DFT results

monoclinic niobia (C2/m)
functional: DFT-PBE
static dielectric constant ε$_0$: 36.1
expt.: Nb2O5 (amorphous): static permittivity = 41.4 (ac value)

monoclinic Al$_2$PAs (Cm)
functional: DFT-r2SCAN
static dielectric constant ε$_0$: 9.9